- α-quartz O2Si, copper dopant on a silicon site (Cu_Si), charge -1, spin 1, about C2 symmetry, nucleus: Si with 4 O at 1.59 to 1.63 Å, 3.11 Å from the atom with the most spin, mean of 2 alike: r²SCAN on HSE06 geometries (remark: the isotropic part lacks core polarization) ²⁹Si isotropic hyperfine coupling constant -1.10 MHz, anisotropic HF interaction constant b for ²⁹Si (defined by A∥ = a + 2b) -1.25 MHz
- c-Si, substitutional cobalt dopant (Co_Si), charge -2, spin 3/2, about Td symmetry, nucleus: Si with 4 Si at 2.35 to 2.36 Å, 3.84 Å from the atom with the most spin, mean of 12 alike: r²SCAN on HSE06 geometries (remark: sensitive to the k-mesh; rough, as it's sensitive to the k-mesh; the isotropic part lacks core polarization) ²⁹Si isotropic hyperfine coupling constant -5.49 MHz, anisotropic HF interaction constant b for ²⁹Si (defined by A∥ = a + 2b) -0.76 MHz
- beta-Si3N4 (P63/m), C on Si's site next to a vacancy of N, charge 0, spin 1/2, on the N site with 3 Si at a mean 1.73 Å, about Cs symmetry, nucleus: Si with 4 N at 1.72 to 1.78 Å, 2.83 Å from the atom with the most spin, mean of 2 alike: HSE06 (remark: the isotropic part lacks core polarization) ²⁹Si isotropic hyperfine coupling constant -21.8 MHz, anisotropic HF interaction constant b for ²⁹Si (defined by A∥ = a + 2b) -1.64 MHz
- 4H-CSi, pair made of an oxygen dopant on a carbon site and a silicon vacancy defect (O_C–Vac_Si), 4H polytype, charge +1, spin 3/2, on the hexagonal site of C and the quasi-cubic site of Si, about Cs symmetry, nucleus: Si with 4 C at 1.85 to 1.89 Å, 1.85 Å from the atom with the most spin, mean of 4 alike: HSE06 (remark: a state with opposed spins is lower; not HSE06's ground state; the isotropic part lacks core polarization) ²⁹Si isotropic hyperfine coupling constant 10.7 MHz, anisotropic HF interaction constant b for ²⁹Si (defined by A∥ = a + 2b) 0.27 MHz